First-principles data

crystal, system, functional, remark, stretching force constant between C and N (the nearest N among the neighbors of C and of its starting site) [eV/Å²], stretching force constant between C and Al (the nearest Al among the neighbors of C and of its starting site) [eV/Å²], stretching force constant between C and Al (the 2nd nearest Al among the neighbors of C and of its starting site) [eV/Å²], stretching force constant between C and Al (the 3rd to 4th nearest Al among the neighbors of C and of its starting site) [eV/Å²], stretching force constant between C and Al (the 5th nearest Al among the neighbors of C and of its starting site) [eV/Å²]
AlN, "C(N) defect, charge +5, C relaxed off the site, like an interstitial beside a vacancy", HSE, the force constants are rough, 92.7, 8.2, 3.4, -0.2, 0.2